Crystal	Space group	System	Method	Remark	Result
CH3C(C)O* dissociation to CH2C(C)O* + H* at the (321) surface of molybdenum	-	-	rev-vdW-DF2	-	length of the breaking C-H bond in the transition state 1.46 Å; magnitude of the imaginary vibrational wavenumber at the saddle point, slab kept rigid 879 cm-1; net adsorbate charge at the transition state from Bader analysis -1.63 e; ΔZPE‡ (forward) -0.14 eV
the reaction CHCC* → CH* + C2* on Al-terminated RuAl(100)	-	-	harmonic transition-state theory on r²SCAN+rVV10//rev-vdW-DF2	the same calculation in rev-vdW-DF2 missed its lab check on barriers	log10(kf/s⁻¹) at 200 °C -5.9; log10(kf/s⁻¹) at 300 °C -2.6; log10(kf/s⁻¹) at 400 °C -0.2; common logarithm of the rate constant of the back reaction in s⁻¹ per site, at 300 °C and unit coverages 2.5
gas-phase reaction O3 → O2 + O	-	-	optB88-vdW//PBE0-D3(BJ)	not checked against measurements	reaction enthalpy at 298 K 153.5 kJ mol⁻¹
a free-standing (111) film of 2 cation layers cut from monoclinic (P21/c) ZrO2	-	with 4 H2O taken up on each face per 49 Å² cell	r²SCAN on r²SCAN+rVV10 geometries	the same calculation in r2SCAN+rVV10 missed its lab check	surface formation energy (mean of both faces, relative to the crystal and free H2O at 0 K) -0.20 J m⁻²; mean H2O uptake energy per molecule, relative to the adsorbate-free film (negative if downhill) -1.163 eV
β-Si3N4	-	Si(N), charge +2, spin 1/2, on the N site with 3 Si at a mean 1.73 Å, about C1 symmetry, nucleus: N with 3 Si at 1.70 to 1.76 Å, 2.76 Å from the atom with the most spin	DD-PBE0 on HSE06 geometries	-	isotropic ¹⁴N hfcc 16.8 MHz; ¹⁴N dipolar HFCC A_dip (A∥ = A_iso + 2A_dip) 6.19 MHz; ¹⁴N quadrupole coupling constant e²qQ/h -1.75 MHz; N↑ − N↓ in the atom's Voronoi cell 0.111 electrons
formation of the GaF⁺/F⁻ ion pair in electron collisions with free GaF2 molecules	-	-	ωB97M-V//ωB97X-D3(BJ)	not checked against measurements	thermochemical reaction threshold ΔE(0 K) 10.10 eV
α-quartz SiO2	P3_221, No. 154	(Ge(Si)–O(i)) defect complex, charge -1, spin 1/2, about C1 symmetry, nucleus: Ge with 5 O at 1.76 to 1.91 Å, part of the defect, 1.91 Å from the atom with the most spin	HSE06	-	CQ(⁷³Ge) -17.5 MHz; asymmetry of the EFG tensor 0.79; N↑ − N↓ in the atom's Voronoi cell -0.018 electrons; s contribution to the site's PAW-sphere spin magnetisation -0.012 electrons; net p-electron spin within the atom's projector augmented-wave sphere -0.012 electrons; atomic d spin population ρd (PAW sphere) 0.004 electrons
A-La2O3	-	Cu(i), under the most favourable growth conditions for the dopant, Δμ_Cu = 0 eV relative to the elemental phase	r²SCAN with HSE06 band edges	a lower state may be missing; not checked against measurements	formation energy at the VBM for charge state +3 -2.41 eV; formation energy at the VBM for charge state +2 -1.29 eV; formation energy at the VBM for charge state +1 0.10 eV; formation energy at the VBM for charge state 0 4.24 eV; formation energy at the VBM for charge state -1 8.10 eV; E_form (EF at midgap) 2.75 eV
a-InGaZnO4	-	Ga atom (bonded to 4 O; 3.32 Å from the defect) at an O vacancy (charge 0; the missing O was bonded to 1 In and 3 Zn; nearest metals Zn at 1.6 Å, Zn at 1.8 Å, In at 1.9 Å, Zn at 2.5 Å and Ga at 3.3 Å)	HSE06 on r²SCAN geometries	such values missed their lab check; a learned potential made the glass	C_Q(⁷¹Ga) 10.1 MHz
monoclinic HfO2	P2_1/c, No. 14	Si(Hf), N_defect = 1e20 cm^-3, charge state -2, free-carrier scattering omitted	r²SCAN + T-matrix and Boltzmann transport	this method missed its lab check on dopants that give free carriers; the host's anharmonic force constants fit less well than usual	average inverse relaxation time for phonon-defect scattering at 1.5 THz (mass term only) 0.72 ns⁻¹; average inverse relaxation time for phonon-defect scattering at 2 THz (mass term only) 2.2 ns⁻¹; average inverse relaxation time for phonon-defect scattering at 3 THz (mass term only) 13 ns⁻¹; average inverse relaxation time for phonon-defect scattering at 4 THz (mass term only) 37 ns⁻¹; average inverse relaxation time for phonon-defect scattering at 6 THz (mass term only) 51 ns⁻¹; average inverse relaxation time for phonon-defect scattering at 8 THz (mass term only) 19 ns⁻¹
gas-phase reaction GaCl → Ga + Cl	-	-	a collision-limit estimate on CCSD(T)//PBE0-D3(BJ)	not checked against measurements	log₁₀ of the upper-bound high-pressure-limit rate coefficient in s⁻¹ at 200 °C -35.3; log₁₀ of the upper-bound high-pressure-limit rate coefficient in s⁻¹ at 300 °C -26.5; log₁₀ of the upper-bound high-pressure-limit rate coefficient in s⁻¹ at 400 °C -20.3
reaction Ir(Me-amd)(CO)2* + H* → Ir(CO)2* + HMe-amd* on Si-terminated IrSi(011) (axes b < a < c)	-	HMe-amd: N,N'-dimethylacetamidine, Me-amd: N,N'-dimethylacetamidinate	harmonic transition-state theory on optB88-vdW//rev-vdW-DF2	the same calculation in rev-vdW-DF2 missed its lab check on barriers	log10 of the forward rate constant in site⁻¹ s⁻¹ at 200 °C and unit coverages 7.8; log10 of the forward rate constant in site⁻¹ s⁻¹ at 300 °C and unit coverages 8.6; log10 of the forward rate constant in site⁻¹ s⁻¹ at 400 °C and unit coverages 9.2; common logarithm of the rate constant of the back reaction in s⁻¹ per site, at 300 °C and unit coverages 1.4
bare Ru(0001)	-	reaction RuCpEt(CO)2 → Ru(C5H5)Et(CO)* + CO* (RuCpEt(CO)2 = dicarbonyl(cyclopentadienyl)(ethyl)ruthenium) at a full inhibitor layer of aniline (bound by aniline → C6H6N* + ½ H2; 1.9 per nm²), 1.57 nm² cell	r²SCAN+rVV10	the inhibitors move aside, over an unknown barrier	net Bader charge of the reacting C atom at the TS 0.71 e
reaction AlH(N(CH3)2)* → Al(N(CH3)2)* + H* on Al-terminated Al3Ta(110)	-	-	optB88-vdW//rev-vdW-DF2	the same calculation in rev-vdW-DF2 missed its lab check; the top lies below the separated reactants or products	Ea from the adsorbed reactant 0.76 eV
Au	Fm-3m	H trapped at a vacancy, H next to 3 Au, including the vacancy's formation, H taken from H2 gas	r²SCAN+rVV10 on rescaled r²SCAN geometries	not checked against measurements	solution energy without ZPE correction 1.14 eV; energy of dissolution (r2SCAN ZPVE included) 1.15 eV
3C-SiC	F-43m, No. 216	Mn(Si), most favourable atomic arrangement for each defect charge	HSE06	not checked against measurements	ε(+1/0) − E_VBM at ΔV/V = -1.5% (hydrostatic) 1.197 eV; ε(+1/0) − E_VBM at ΔV/V = +1.5% (hydrostatic) 1.119 eV; thermodynamic transition level +1/0 above the valence band edge for -2% biaxial strain on (001), in the most stable defect orientation 0.968 eV; thermodynamic transition level +1/0 above the valence band edge for +2% biaxial strain on (001), in the most stable defect orientation 0.857 eV; (+1/0) charge transition level above the VBM at -1% strain under uniaxial stress along [110], most favorable defect orientation 1.062 eV; (+1/0) charge transition level above the VBM at +1% strain under uniaxial stress along [110], most favorable defect orientation 1.054 eV
diamond cubic Si	-	Mn(Si), charge 0, spin 3/2, about C3v symmetry, nucleus: Si with 4 Si at 2.36 to 2.37 Å, 5.94 Å from the atom with the most spin, mean of 6 alike	HSE06	may be spin-contaminated; the isotropic part lacks core polarization	²⁹Si Fermi contact term 3.05 MHz; b(²⁹Si) (A∥ = a + 2b) 1.07 MHz
amorphous Al2O3 with 7.2 OH per nm²	-	MoO2Cl2 adsorbed on a full inhibitor layer of isopropanol (bound by iPrOH + OH* → C3H7O* + H2O; 3.6 per nm²), 1.11 nm² cell	r²SCAN+rVV10	not checked against measurements; one patch of a glass that a learned potential made; the slab has a lower form	molecular ΔE_ads (negative for binding) -0.57 eV
vapor-phase ZnCl(OSiH3) splitting into neutral ZnCl and SiH3O fragments	-	-	r²SCAN-D4//ωB97X-D3(BJ)	not checked against measurements	bond dissociation energy D_0 4.18 eV
reaction Ir(CH2CHCHCH2)(Cp)* + O* → Ir(Cp)* + CH2CHCH(CH2)O* on Ir(111)	-	-	optB88-vdW//rev-vdW-DF2	this method puts whole depositions too far uphill	energy of reaction with all species adsorbed separately -2.66 eV
[PtCl(OH)(H2O)2](aq)	-	sq. planar, 2S + 1 = 1	ωB97M-V/SMD//B3LYP-D4 with 12 explicit outer waters	-	total intrinsic atomic orbital (IAO) charge on the outer waters 0.15 e
zinc-blende BAs	-	Zn substitutional on B, charge -1, atom: B with 4 As at 2.05 to 2.08 Å, 3.4 Å from the defect	PBEsol ΔSCF on r²SCAN geometries	such values missed their lab check, which had only other elements	ΔBE(B 1s) vs. defect-free bulk -0.42 eV
gas-phase reaction AlPhCl2 → AlCl2 + Ph	-	-	PBE0-D3(BJ)	not checked against measurements	reaction enthalpy for bond cleavage at 298 K 376.9 kJ mol⁻¹; molar reaction entropy Δ_rS_m at 298 K and 1 bar 183 J/(mol K)
CH3NCH on Al/Sc-terminated Al3Sc(111)	-	-	rev-vdW-DF2	this method missed its lab check	formation energy referenced to gas-phase CH4, NH3 and H2 1.60 eV